[r²SCAN] ordered In0.75Ga0.25 (Cmmm), -4.5% (100) biaxial strain: calculated band gap = 0.00 eV